DFT results

According to DFT-PBE, ordered RbCl0.5Br0.5 (P4/mmm) (remark: without LO-TO splitting) has an ω_max(Γ) of 120 cm⁻¹.

At the DFT-PBE level, NaGe3P3 (Pmc21) (-1% biaxial strain in the (001) plane) (remark: doubtful) shows a hole effective mass mh* harmonically averaged over directions of 0.834 m_e.

At the DFT-PBE level, TiO2 (P21/c) (on the lattice of HfO2) (remark: doubtful: a control may not isolate what it is meant to, or may not be quite as described) shows a computed Eg^dir of 2.692 eV. In experiments on unstrained TiO2 (anatase, I41/amd), the smallest direct gap is 3.5 eV.

According to rigid-ion Morse (force field), MgO (P4_2/mnm) (+2% [001] uniaxial strain) has an energy relative to the unstrained structure of 1.013 meV/atom and an axial stress under uniaxial loading (tensile positive) of 1.254 GPa.

At the SevenNet-l3i5 (machine-learned potential) level, ZnV2P4O14 (P-1) shows a bulk modulus of 61 GPa.

At the PET-OMAD-S (machine-learned potential) level, In2Al2NAs3 (R3m) shows a heat of formation of -0.18 eV/atom.

According to DFT (LDA), CsCl-type NaBr (Pm-3m) has an energy relative to the rock-salt phase of 137.4 meV/atom.

According to DFT-PBEsol, RuCo2Cu (Imm2) (-1.5% [010] uniaxial strain) has a mean density of states in a window of roughly ±0.2 eV centred on EF of 1.277 states/eV per atom, a ⟨vF⟩ of 2.115 10⁵ m/s, a spin polarisation near the Fermi level of -8.05 %, a max. atomic spin moment ms of 1.258 Bohr magnetons, an energy relative to the unstrained structure of 2.559 meV/atom and an axial stress under uniaxial loading (tensile positive) of -4.866 GPa.

According to DFT-PBE, Fe3SnGe (R3m) (-2.25% biaxial strain in the (0001) plane, other dimensions held) has a total magnetic moment per atom of 1.14 μB per atom.

At the PBE+U level, Tl2Cr3VO8 (R-3m) shows a total magnetic moment per atom of 0.86 μB per atom.

At the rev-vdW-DF2 level, Ge2SbAlSe5 (P3m1) (biaxial ε∥ = +1.6%, (0001) plane) shows a strain perpendicular to the (0001) plane of -1.453 %.

At the PET-OMat-S (machine-learned potential) level, HfV4C2N3 (R3m) (8 GPa) shows an atomic volume of 9.3 Å^3/atom.